Simulation summary

With a mean-field microkinetic model on r²SCAN+rVV10//rev-vdW-DF2 (worse than guessing on published processes), we obtain for thermal ALD of NiAl on Al/Ni-terminated NiAl(110) from Ni(dmap)2, then AlCl3, then H2 (doses: 10 Pa for 2 s then 100 Pa for 10 s then 100 Pa for 10 s, with 5 s purges, dmap: 1-dimethylamino-2-propoxide) (remark: this model missed its lab check; growth from the precursor alone may be false; the model has no sink for the precursor's carbon, so any that stays limits growth; saturation is unsure, as dense layers rebuild the surface; no growth of NiAl, with solid Al2O3 favoured; that may be false, as this functional puts deposition too far uphill) a net Al loading per cycle at T = 100 °C of 0.00 atoms/nm² and a net Ni loading per cycle at T = 100 °C of 0.015 atoms/nm². Calculations on thermal ALD of CuAl on Al/Cu-terminated η2-CuAl(001) (axes b < c < a) from Cu(hfac)(cod), then Al(CH3)3, then H2 (doses: 10 Pa for 2 s then 100 Pa for 10 s then 100 Pa for 10 s, with 5 s purges, cod: 1,5-cyclooctadiene, hfac: hexafluoroacetylacetonate) with a mean-field microkinetic model on r²SCAN+rVV10//rev-vdW-DF2 (worse than guessing on published processes) (remark: this model missed its lab check; the precursor already loosens a ligand as it lands; the model has no sink for the precursor's carbon, so any that stays limits growth; saturation is unsure, as dense layers rebuild the surface; no growth of CuAl, with solid Al2O3 favoured; that may be false, as this functional puts deposition too far uphill; not yet steady) yield a net Al loading per cycle at T = 200 °C of 0.0067 atoms/nm² and a net Cu loading per cycle at T = 200 °C of 0.00 atoms/nm². Calculations on three-step thermal ALD of Ni2Al3 with NiCl2, AlI3 and H2 pulses, in that order, on Al-terminated Ni2Al3(10-11) (doses: 10 Pa for 2 s then 100 Pa for 10 s then 100 Pa for 10 s, with 5 s purges) with a mean-field microkinetic model on r²SCAN+rVV10//rev-vdW-DF2 (worse than guessing on published processes) (remark: this model missed its lab check; growth may be false or begin too cold, as the functionals may put it too far downhill; growth from the precursor alone may be false; no growth of Ni2Al3, with solid NiCl2 favoured; not yet steady) yield a net Al loading per cycle at T = 200 °C of 0.00 atoms/nm² and a net Ni loading per cycle at T = 200 °C of 0.0064 atoms/nm².